Calculated properties

With DSH, we obtain for a neutral yttrium antisite on the indium site (site 1 of 2) in KYIn₂I₆ (R3) (30-atom supercell) (remark: doubtful) a computed maximum gap around the Fermi energy of 1.938 eV.